Calculated properties

r²SCAN predicts that a sheet of InGaS2 (two layers, parallel, S over S) (remark: doubtful) has a CBM depth below vacuum of 4.7 eV.
HSE06 gives a sheet of BiSbSeTe2 (remark: doubtful) a CBM depth below vacuum of 4.2 eV.
HSEsol gives a sheet of MoS2 (two monolayers stacked with a 180° twist, sulfur above molybdenum) a CBM depth below vacuum of 4.1 eV.
HSE06 predicts that a sheet of MoSeTe (2L, θ = 0°, Se-over-hollow registry) (remark: doubtful) has a CBM depth below vacuum of 3.3 eV.